Calculations on the O-Zn pair (O$_\text{As}$–Zn$_\text{Ga}$) in ZB gallium monoarsenide (charge 0, atom: Zn with 3 As at 2.38 Å, part of the defect) with r²SCAN ΔSCF (remark: such values missed their lab check, which had only other elements; one k-point can split like atoms by about 0.3 eV) yield a Zn 2p core-level binding energy shift relative to substitutional Zn on the Ga site in charge state -1 of 0.79 eV, an initial-state Zn 2p binding-energy shift with respect to the Zn_Ga defect with charge -1 of 0.63 eV and a final-state component of the Zn 2p CLS (vs. Zn_Ga with q = -1) of 0.16 eV.
With rev-vdW-DF2, we obtain for the transfer of one oxygen atom from HCOOH* to the surface, leaving CHOH*, on Ru(10$\bar{1}$5) initially covered with 1.8 Cp rings/nm² (slab area 1.69 × 10⁻¹⁴ cm² per cell) (remark: this method missed its lab check on clean surfaces' barriers) an activation energy from the adsorbed reactant of 0.75 eV and an activation energy of the reverse reaction from the separately adsorbed products of 1.65 eV.
Calculations on ethanethiol adsorbed on clean Ni(100) (not dissociated, surface concentration 1.04E14 cm-2) with r²SCAN+rVV10 (remark: at best metastable, as a reacted form is lower in r2SCAN+rVV10) yield a length of the shortest adsorbate-to-surface S-Ni bond of 2.13 angstrom, a largest Δr(S–H) upon adsorption of 0.015 angstrom and a largest Δr(S–C) upon adsorption of 0.013 angstrom.
With DD-PBE0 on HSE06 geometries, we obtain for a Cl-for-C substitution adjacent to a vanadium-for-Si substitution in 4H-carborundum (P6$_3$mc) (4H polytype, charge -1, spin 3/2, on the hexagonal site of C and the hexagonal site of Si, about Cs symmetry, nucleus: C with 4 Si at 1.87 to 1.89 Å, 3.3 Å from the atom with the most spin) a ¹³C isotropic hyperfine parameter a$_{iso}$ of 6.31 MHz, an anisotropic ¹³C HFC A$_{aniso}$ (A∥ = A$_{iso}$ + 2A_aniso) of 1.09 MHz and a spin density integrated over the atom's Voronoi cell of 0.029 electrons.
With LAK on r²SCAN geometries, we obtain for a Ga atom (neighbours O at 1.79, 1.83, 1.86 and 2.03 Å; nearest metal Ga at 3.07 Å; 2.4 Å from the defect) at interstitial H (charge +1; as a hydroxyl; nearest metals Ga at 2.4 Å, Ga at 2.4 Å, Ga at 2.6 Å, Ga at 2.7 Å and Ga at 3.4 Å) in amorphous Ga2O3 (remark: such values missed their lab check; a learned potential made the glass) a ⁷¹Ga quadrupole coupling constant (C_Q) of 32.3 MHz and an EFG asymmetry parameter η of 0.13.
With DFT-LDA, we obtain for a (111) superlattice of rock-salt MgO and ZnO (2 and 1 cation planes in turn, stress-free, space group P-3m1, pseudocubic axes a ≤ b ≤ c) (remark: the same calculation in PBEsol on the r2SCAN+rVV10 structure missed its lab check) a high-frequency dielectric constant along a of 3.63, a relative permittivity at optical frequencies for E ∥ b of 3.63 and a high-frequency dielectric constant along c of 3.63.
With PBEsol + non-self-consistent spin-orbit coupling on rescaled r²SCAN geometries, we obtain for a freestanding 1.67-nm-thick (100)-oriented thin film of cubic PtAl$_2$ (platinum dialuminide) (Fm$\bar{3}$m) (11 atomic layers, Al-terminated on both sides, T = 300 K, transport along [011]) (remark: not checked against measurements) a Sharvin conductance per unit width with E$_F$ shifted by -0.2 eV of 14.3 G₀/nm, a Sharvin conductance per unit width with E$_F$ shifted by -0.1 eV of 14.6 G₀/nm, a Sharvin conductance per unit width with E$_F$ shifted by +0.1 eV of 14.2 G₀/nm and a Sharvin conductance per unit width with E$_F$ shifted by +0.2 eV of 14.0 G₀/nm.
With ωB97M-V/SMD//B3LYP-D4, we obtain for the aqueous cleavage of the Ge-Ge bond of GeH2-Ge on an edge of a ten-atom cage cut from germanium and capped with H, as on a (100) face (a cluster model of germanium) by HF (direct reaction in 1 M etchant without forming an adduct, 3 extra explicit solvent waters) (remark: this method missed its lab check) a reactant complex (RC) electronic energy relative to infinitely separated reactants of -26.1 kJ/mol, an electronic energy of the transition state relative to the separated reactants (Ge-F forms, Ge-Ge breaks and 4 H transfers) of 119.9 kJ/mol and an E$_{el}$(product complex) − E$_{el}$(separated reactants) of -4.2 kJ/mol.
With harmonic transition-state theory on rev-vdW-DF2, we obtain for the reaction Si3H8* + F* → SiH3SiH2SiH2* + HF* on Si-terminated IrSi(011) (axes b < a < c) precovered with 5.1 F per nm² (slab area 1.57 × 10⁻¹⁴ cm² per cell) (remark: this method missed its lab check on clean surfaces' barriers; the barrier may be too high, as the path starts above the reactants' lowest state; the layer rearranges into a higher form than its reference, and a lower one may exist; only an estimate, as no saddle converged; further bonds break past the saddle) a log10 of the reverse rate constant in s⁻¹ at 300 °C, per site at unit coverages of -5.2.
Calculations on gaseous AsCl2Br (name: bromodichloroarsine) with binary-encounter-Bethe (BEB) theory on Hartree-Fock orbitals with an ωB97M-V threshold (remark: this method missed its lab check) yield a total electron-impact ionization cross section at the peak of 13.2 Å².
With HSE06 on r²SCAN+rVV10 geometries, we obtain for zinc-blende-type GaN alloyed with Sr and Ge at cation fractions of 25% and 25%, respectively (unstressed, disorder represented by a single Ga$_{24}$Sr$_{12}$Ge$_{12}$N$_{48}$ quasirandom cell) (remark: not checked against measurements) a total energy difference with respect to the wurtzite phase of 97.6 meV per formula unit.
With RPBE//rev-vdW-DF2, we obtain for TiCl$_4$* → TiCl$_3$* + Cl* on Al$_3$Ti(110), Al-terminated, 3.6 CH$_3$CH(CH$_2$)CH$_3$ nm⁻² precoverage (slab area 1.4 × 10⁻¹⁴ cm² per cell) (remark: the layer rearranges into a higher form than its reference, and a lower one may exist; getting through the layer probably has a higher barrier; it binds differently on the clean surface) a ΔE$_a$,app (covered − clean), with gas-phase reference states of 3.41 eV.
With PBE0-D3(BJ)//ωB97X-D3(BJ), we obtain for the reactant complex of the gas-phase oxidative addition W(CO)5 + H2S → WH(SH)(CO)5 (singlet) (remark: not checked against measurements) an enthalpy relative to the separated reactants at 298 K of -114.8 kJ/mol.
Calculations on the gas-phase protolysis Ni(CH2CHCH2)Cp + CH3CH2OH → Ni(CH3CH2O)Cp + CH3CHCH2 with ωB97X-D3(BJ) yield a r(Ni–O) for the bond formed in the first product of 1.74 angstrom, a Mayer bond order of the new Ni-O bond in the first product of 0.98, a Hirshfeld partial charge on the Ni atom of the first product of 0.30 e, a r_H–C (new bond in product 2) of 1.10 angstrom and a second-product Mayer bond order for the newly created H–C bond of 0.96.
With r²SCAN, we obtain for an extra In atom in amorphous In2O3 (charge +3, mean over cells) (remark: a learned potential made the glass) a Bader charge of In in the initial-state minimum before the hop of 1.93 e, a net spin moment at the initial site of the migration path of 0.0 μ_B, a closest-atom distance from In at the starting site for migration of 2.04 angstrom and a glass strain energy at the initial minimum of the migration path of 3.71 eV.
With r²SCAN, we obtain for the Mn_Cu-N_i pair in tetragonal CuAl$_2$ (copper dialuminide) (I4/mcm) (θ-phase, 96 lattice sites per supercell, pair distance 2.98 Å, sharing 2 host neighbours, N sitting next to 4 Al atoms) (remark: not checked against measurements; the functionals find different magnetic states; may not be converged with the k-mesh) a binding energy E$_b$ (positive values indicate an attractive interaction) of -0.045 eV.
Calculations on Li migration by the interstitial mechanism in Ti (P63/mmc) with r²SCAN (remark: this method missed its lab check; a lower path may be missing) yield a height of the highest saddle point above the substitutional configuration of the diffusing atom of 1.99 eV.
With HSE, we obtain for a C-for-O substitution in A-type lanthanum sesquioxide (overall spin moment 1 μB when the defect charge is +3, 2 μB when it is +2, metastable arrangement when it is +3) (remark: one charge is never the lowest (negative U); such barriers missed their lab check, and real ones can be far lower) an electron capture barrier from Marcus theory (initial charge state +3) of 0.91 eV.
With PBEsol on rescaled r²SCAN geometries, we obtain for a freestanding 0.74-nm-thick (010)-oriented thin film of orthorhombic Ni$_2$Si (dinickel silicide) (Pnma) (number of atomic layers N = 4) (remark: not checked against measurements) an E − E$_{bulk}$ per atom at 0 K of 0.410 eV atom⁻¹ and a (E − E$_{bulk}$)/A at 0 K (A the nominal surface area) of 2.28 J/m².
Calculations on an O atom (bonded to 1 In and 2 Ga; 3.81 Å from the defect) at interstitial H (charge -1; as a hydroxyl; nearest metals Ga at 2.3 Å, Ga at 2.5 Å, In at 2.5 Å, In at 3.2 Å and In at 3.2 Å) in indium gallium oxide (amorphous, 1 In per 1 Ga) with HSE06 on r²SCAN geometries (remark: such values missed their lab check; a learned potential made the glass; metals trap two of the electrons, and in HSE06 such forms are almost never as stable as charge +1; includes a lasting rearrangement of the glass) yield a ¹⁷O quadrupole coupling C_Q (eQV_zz/h) of 6.03 MHz.
Calculations on diffusion of interstitial C in cubic scandium sesquioxide (path: the lowest for long-range travel, charge -2) with HSE (remark: a rival form or path lies close; not checked against measurements) yield a migration volume ΔV$_m$ = ∂E$_m$/∂P of -1.7 Å^3, a strain derivative of the migration barrier for biaxial strain in the (001) plane (tensile positive), minimum over orientations of 9 meV/%, a strain derivative of the migration barrier for biaxial strain in the (001) plane (tensile positive), maximum over orientations of 38 meV/%, a lower limit over orientations of the slope of hopping barrier versus tensile strain, uniaxial loading along [110] of -130 meV/% and a highest change in migration barrier per unit tensile strain over all orientations, uniaxial stress along [110] of 145 meV/%.
Calculations on substitutional F at the O site in a-InGaZnO with In:Ga:Zn = 5:1:6 (where the host O had bonds of 1.84 Å to Ga and 2.06 and 2.16 Å to In, Fermi level at the bottom of the conduction band, with respect to 1/2 F$_2$ and 1/2 O$_2$) with HSE06 (relaxed in HSE06) (remark: a learned potential made the glass; not checked against measurements; one site in one model; includes a lasting rearrangement of the glass) yield a defect formation energy, q = +1 of -1.11 eV.
With r²SCAN ΔSCF on r²SCAN+rVV10 geometries, we obtain for a Si atom (in C2H7NSi; bonded to H and N, and to O and Ir of the surface) of reacted SiH3(NMe2) (split into C2H7NSi (on Ir and O), H (on Ir) and OH (with O from the slab, with no bond to the surface)) on (111) surface of iridium with 25% of its fcc hollows occupied by oxygen in a 2×2 superstructure (θ = 0.98 nm⁻²) (remark: its lab check passed, but had no case like this; other products may be lower) an E$_B$(Si 2p3/2) (E$_F$ = 0, calibrated to one experimental line) of 100.25 eV.
With PBEsol on r²SCAN geometries, we obtain for a single interstitial Y atom in a-SiOCN:H with 11% H (charge state q = +1, arithmetic mean over cells) (remark: not checked against measurements; the glass is a bond-switching model; an electronic state is unsure; a lower path may be missing) a ΔE‡ for 10 Å migration from the lowest-energy site of 3.34 eV.
With optB88-vdW//rev-vdW-DF2, we obtain for the surface step MoOF$_4$* + B* → MoOF$_3$* + BF* on an Mo(110) slab carrying 23.2 preadsorbed B atoms per nm² (slab area 1.12 × 10⁻¹⁴ cm² per cell) (remark: the same calculation in rev-vdW-DF2 missed its lab check on clean surfaces' barriers; the barrier may be too high, as the path starts above the reactants' lowest state; the barrier may be too low, as DFT didn't follow the whole path; DFT didn't follow the whole path) an E$_a$ relative to separately adsorbed reactants of 0.82 eV.
With HSE06 ΔSCF on r²SCAN+rVV10 geometries, we obtain for a C atom (in C5CrO5; bonded to O and Cr; C-O 1.15 Å, C-Cr 1.89 Å; one of 4 alike) of the adsorbed product of the step Cr(CO)6 → Cr(CO)5* + CO on α-cristobalite SiO2(101) with 4.9 single silanols per nm² (coverage 0.61 per nm²) (remark: its lab check passed, but had no case like this; the product may have lower forms; less sure, as electrons probably drifted into a level that the hole pulls down) a C 1s core-level binding energy (CLBE, from the surface's pre-adsorption vacuum level, aligned to one measured peak) of 292.74 eV.
With B3LYP-D4/C-PCM, we obtain for H$_3$O⁺-mediated Ge–Si bond hydrolysis in GeH$_2$(OH)–SiH$_3$ (SiGe cluster model) in aqueous solution (direct reaction in 1 M etchant without forming an adduct, 3 extra explicit solvent waters) (remark: this method missed its lab check; probably too high, as the hydronium must stay beside the bond; ωB97M-V's barriers for Ge and SiGe are far above those from measured etch rates) an increase in Gibbs energy at 25 °C across the pair of points setting the barrier in ωB97M-V of 206.1 kJ/mol.
Calculations on an adlayer of CH3C on Al-terminated D023-ZrAl3(110) (1.47 nm² cell) with RPBE//rev-vdW-DF2 (remark: not checked against measurements) yield an E$_{form}$ per adsorbate (mean, 0.7 nm⁻², reference states CH$_4$(g), H$_2$(g)) of 2.58 eV, an E$_{form}$ per adsorbate (mean, 2.7 nm⁻², reference states CH$_4$(g), H$_2$(g)) of 2.74 eV, an E$_{form}$ per adsorbate (mean, 4.1 nm⁻², reference states CH$_4$(g), H$_2$(g)) of 2.76 eV, an E$_{form}$ per adsorbate (mean, 5.4 nm⁻², reference states CH$_4$(g), H$_2$(g)) of 2.87 eV and an E$_{form}$ per adsorbate (mean, 6.8 nm⁻², reference states CH$_4$(g), H$_2$(g)) of 3.02 eV.
Calculations on gaseous NiH(iPr-amd) (name: (N,N'-diisopropylacetamidinato)hydridonickel) with G0W0@ωB97X-D3(BJ)//ωB97X-D3(BJ) (remark: not checked against measurements) yield an E$_B$ of occupied level 31 (numbered from the HOMO, degenerate levels grouped) of 13.9 eV, an E$_B$ of occupied level 32 (numbered from the HOMO, degenerate levels grouped) of 14.3 eV, an E$_B$ of occupied level 33 (numbered from the HOMO, degenerate levels grouped) of 14.4 eV, an E$_B$ of occupied level 34 (numbered from the HOMO, degenerate levels grouped) of 14.6 eV, an E$_B$ of occupied level 35 (numbered from the HOMO, degenerate levels grouped) of 14.7 eV and an E$_B$ of occupied level 36 (numbered from the HOMO, degenerate levels grouped) of 15.1 eV.
Calculations on Al,V-codoped polar orthorhombic HfO$_2$ (Pca2₁) with 3.12% Al and 3.12% V on the cation sites (σ = 0, Hf$_{30}$AlVO$_{64}$ SQS (one configuration), homogeneous P reversal through P4_2/nmc) with r²SCAN (remark: the same calculation in r2SCAN+rVV10 missed its lab check; the tetragonal structure is distorted; real films switch at far lower fields) yield an ideal coercive field from the steepest point of the switching energy profile, forward of 11.4 MV/cm and a homogeneous-switching coercive field from the path's steepest slope, backward of 12.3 MV/cm.
With r²SCAN, we obtain for silicon-on-tungsten-site plus tungsten monovacancy pair in tetragonal WSi$_2$ (tungsten silicide) (I4/mmm) (remark: this method missed its lab check on diffusion in compounds; a lower path may exist) a migration barrier perpendicular to the c axis of 4.81 eV, a migration energy in the basal plane, referenced to the lowest-energy metastable state on the migration path of 4.68 eV and a migration energy along the c axis of 6.93 eV.
With HSE, we obtain for a (V_O + 2H) defect near the interface of HfO$_2$ with the Si(001) substrate (a-HfO$_2$, 2.7 Å from interface 1 = upper Si(001) surface in contact with HfO$_2$) (remark: one site in one model; a nearby site is lower; a lower state of another sort isn't counted; a lower structure may be missing; not checked against measurements) a binding energy (positive if bound) relative to 2 separate atoms of interstitial H 6.9 Å into the amorphous HfO2 (Fermi level at mid-gap of Si) of 0.05 eV and a binding energy (positive if bound) relative to 2 separate atoms of interstitial H 6.9 Å into the amorphous HfO2 (Fermi level at the CBM of Si) of 1.53 eV.